DFT results

Calculations on KHgScSe₃ (No. 63) with DFT-HSE06 yield a calculated bandgap of 2.15 eV.
With DFT-r2SCAN, we obtain for SrZnAsP (No. 44) a mass per unit volume of 4.89 g cm⁻³, an energy above the convex hull of competing phases of 35 meV per atom and a cohesive energy E_c of 3.22 eV/atom.
Calculations on MgWO4 (I41/a) with DFT-r2SCAN yield a mass per unit volume of 6.90 g cm⁻³, an energy above the convex hull of competing phases of 111 meV per atom and a cohesive energy E_c of 6.05 eV/atom. Measurements on MgWO4 (P2/c) find a density of 6.89 g/cm³.
With DFT-r2SCAN, we obtain for Ca₂Ga₂O₅ (No. 46) an enthalpy of formation of -2.63 eV/atom.
Calculations on HfAuGa (No. 186) with DFT-r2SCAN yield an enthalpy of formation of -0.59 eV/atom.
With r2SCAN+rVV10, we obtain for Ag2AlBSe4 (I-4) an enthalpy of formation of -0.41 eV/atom.
With r2SCAN, for the best-conducting or the mean polarisation, we obtain for LuPtP (No. 187) an energy of the first plasmon for the polarisation of highest conductivity or averaged over polarisations of 16.68 eV.
Calculations on Ca₂AuPBr₂ (No. 194) with DFT-r2SCAN yield a net magnetization of 0.00 μ_B/atom.